Al3CoRu2 (Fmmm, No. 69)
functional: optB86b-vdW
remark: doubtful
average DOS within approximately ±0.4 eV of the Fermi level: 0.678 states/eV per atom

Co2Ni2Pt, (110)-oriented slab, about 7 Å thick, orientation given in the ordered crystal's axes, with manganese in place of the outermost platinum
functional: DFT-PBEsol
mean nearest-neighbour (NN) spacing: 2.376 Å
thickness t measured between outermost atomic centres: 5.665 Å
substituent–host NN distance in the slab: 2.551 Å

CaCo2PSi (I4mm, No. 107), (100) slab, d_slab = 5.7 Å
functional: DFT (LDA)
remark: doubtful: it includes the strain energy of another functional's geometry
surface energy γ: 1.96 J/m^2

Al2Hf3Zr (P-3m1, No. 164)
functional: DFT (r2SCAN)
incompressibility: 115 GPa

HfZrV2Se8 (C2/m), sheet, 2 layers
functional: r²SCAN+D3(BJ)
magnetic moment per atom: 0.19 μB/atom

Co4Ga3Sn (R-3m), neutral Co-on-Ga antisite (8-fold site), 32-atom cell
functional: DFT (r2SCAN)
average DOS within approximately ±0.4 eV of the Fermi level: 0.429 states/eV per atom
spin polarization near E_F: -8.34 %
total magnetic moment per cell: 14.69 Bohr magnetons
max. atomic spin moment m_s: 2.241 Bohr magnetons

B2Rh5Sc2V (P4/mbm, No. 127), neutral vanadium-on-rhodium antisite defect (14-fold site), periodic cell with 40 atoms
functional: DFT (r2SCAN)
remark: doubtful
maximum host-atom displacement Δr_max: 0.056 Å

Sr2Bi2O2Te3 (C2/m)
functional: DFT-PBEsol
remark: without LO-TO splitting
highest phonon wavenumber at q = 0 (without LO–TO splitting): 492 cm⁻¹

InLaPdPt (P-6m2, No. 187), (11-20) slab, d_slab = 6.9 Å
functional: optB88-vdW
remark: doubtful: it includes the strain energy of another functional's geometry
surface energy γ: 1.19 J/m^2

GaInNa2Se4 (I-4, No. 82), (100) slab, d_slab = 16.8 Å
functional: DFT (r2SCAN)
surface energy γ: 0.46 J/m^2

AlMoPd6 (P4/mmm, No. 123), substitutional tungsten impurity at the molybdenum site (WMo), 1/4 substitution
functional: rMS-RPBEl
average DOS within approximately ±0.4 eV of the Fermi level: 0.558 states/eV per atom
spin polarization near E_F: 29.35 %
total magnetic moment per cell: 4.011 Bohr magnetons
max. atomic spin moment m_s: 1.071 Bohr magnetons

Co2PdTi2 (P4/mbm, No. 127), (101) slab, d_slab = 9.3 Å
functional: MS-B86bl
average DOS within approximately ±0.2 eV of the Fermi level: 0.909 states/eV per atom

MoZn3 (P63/mmc, No. 194), (0001) slab, d_slab = 4.4 Å
functional: hybrid DFT (HSE06)
remark: doubtful
electron work function: 4.23 eV

Ga3MgSn4Sr2 (C222, No. 21), substitutional antimony impurity at the tin site (SbSn) (site 1 of 3), 1/12 substitution
functional: DFT (r2SCAN)
ΔE_sub: -0.03 eV

Hf2N4TiZr (R-3m, No. 166)
functional: DFT (r2SCAN)
a-axis lattice constant: 3.170 Å
lattice parameter c: 30.96 Å

Ir4Ni5 (I4/mmm), (100) surface, 7.8 Å film
functional: r²SCAN+rVV10
magnetic moment per atom: 0.71 μB/atom